DFT results

[DFT (PBE)] Ca6CoPdTi2O12 in R32 (remark: doubtful: it includes the strain energy of another functional's geometry): formation energy = -2.7 eV per atom
[PBE+U] Sr2BiVO6 in I4mm: formation energy = -2.5 eV per atom
[DFT (PBE)] Sc4In3N7 in R-3m, R-3m ordered phase, 29% dissimilar pairs: formation energy = -0.9 eV per atom
[DFT (PBE)] ordered Ba0.5Sr0.5ZrO3 in P4/mmm (remark: doubtful): formation energy = -3.3 eV per atom